crystal, space group, method, modulus of elasticity in shear [GPa], modulus of elasticity [GPa]
Mg4Pt2Ag, R-3m, r2SCAN, 35, 93